First-principles data

crystal, symmetry, functional, result, expt.
NaCrNbS4 (sodium chromium niobium sulfide), P2/m, PET-OMat-S (machine-learned potential), B_0 41 GPa, -
RuCo3Si4 (ruthenium cobalt silicide), R3, LAK, net magnetic moment μ 0.37 μB/atom, -
wurtzite AlN, P63mc, LDA, calculated band gap 4.41 eV, band gap = 6.0 eV (direct)
Ba2C (barium carbide), R-3m, r2SCAN+D3(BJ), calculated band gap 0.00 eV, -